We ran r2SCAN on Co2AlSn2 (space group P-3m1) (-1% equibiaxial strain in (10-10)) and found that its theoretical band gap is 0.00 eV. When Sc4As2Se3 (space group C2/m) is calculated with BEEF-vdW (remark: doubtful: the gap is so narrow that the bands may be inverted), the hole mass (harmonic mean over directions) is 0.417 m_e.